## chromium aluminum carbide MAX phase(10-12) surface
r2SCAN results
surface energy γ: 2.07 J m-2

## Gd(CN2)F (Cmcm), (010) surface
r2SCAN results
surface energy γ: 0.62 J m-2

## InV2O6(20-1) surface (No. 12)
r2SCAN results
remark: perhaps lowered by a distortion
surface energy γ: 0.85 J m-2

## Co3Al4 (R-3m), (11-20) surface
r2SCAN results
surface energy γ: 1.98 J m-2

## Laves phase RbBi2(311) surface
r2SCAN+rVV10 results
surface energy γ: 0.33 J m-2

## Ag5SbS4 (Cc), (101) surface
r2SCAN+rVV10 results
surface energy γ: 0.52 J m-2

## Sr3V2O8 (R-3m), (01-15) surface
r2SCAN results
surface energy γ: 0.75 J m-2

## YAlTeO6(10-10) surface (No. 163)
r2SCAN results
surface energy γ: 1.42 J m-2

## PbLu2Te4(001) surface (No. 10)
r2SCAN+rVV10 results
surface energy γ: 0.31 J m-2

## Tm2Fe17C3 (R-3m), (02-21) surface
r2SCAN results
surface energy γ: 2.33 J m-2

## Ni2GaS3(001) surface (No. 9)
r2SCAN results
surface energy γ: 0.57 J m-2

## TiGeO4 (Cmmm), (110) surface
r2SCAN+rVV10 results
surface energy γ: 1.30 J m-2

## Pb6S5 (C2/m), (10-1) surface
r2SCAN+rVV10 results
surface energy γ: 0.34 J m-2

## LiTlPbO4(011) surface (No. 74)
r2SCAN results
surface energy γ: 0.93 J m-2

## langasite-type BNGS(11-20) surface
r2SCAN results
remark: may be polar
surface energy γ: 1.34 J m-2

## α-cobalt iodide(01-13) surface (No. 164)
r2SCAN+rVV10 results
surface energy γ: 0.22 J m-2

## CaNi2Zn3 (P6/mmm), (10-10) surface, no spin
r2SCAN results
surface energy γ: 1.29 J m-2

## LiSc3Ru2(10-12) surface (No. 164)
r2SCAN results
surface energy γ: 1.58 J m-2

## NaBi2FeO6(001) surface (No. 4)
r2SCAN+U results
surface energy γ: 0.64 J m-2

## Cu2BeGeSe4(110) surface (No. 82)
r2SCAN results
surface energy γ: 0.71 J m-2

## NdAg8Zn4(110) surface (No. 139)
r2SCAN results
surface energy γ: 1.00 J m-2

## Na2Pt3Al9(010) surface (No. 63)
r2SCAN results
surface energy γ: 1.20 J m-2

## BiSb2Se4(001) surface (No. 63), different surface termination
r2SCAN+rVV10 results
surface energy γ: 0.29 J m-2

## Ba5Bi2O2(102) surface (No. 123)
r2SCAN results
remark: may be polar
surface energy γ: 0.55 J m-2

## Ca3CdTe4(331) surface (No. 215)
r2SCAN+rVV10 results
surface energy γ: 0.50 J m-2

## 1T-FeCl2 (P-3m1), (11-20) surface
r2SCAN+rVV10 results
surface energy γ: 0.35 J m-2

## In4SeS5(100) surface (No. 59)
r2SCAN+rVV10 results
surface energy γ: 0.52 J m-2

## Zr4Cu3(101) surface (No. 139)
r2SCAN results
surface energy γ: 1.91 J m-2

## InAs2Se6(10-1) surface (No. 15)
r2SCAN+rVV10 results
surface energy γ: 0.18 J m-2

## L12 Mg3In(221) surface
r2SCAN results
surface energy γ: 0.67 J m-2

## Ca3PN (Pm-3m), (110) surface, another cut
r2SCAN results
remark: may be polar
surface energy γ: 1.77 J m-2

## HfTi2Sn(001) surface (No. 63)
r2SCAN results
surface energy γ: 1.75 J m-2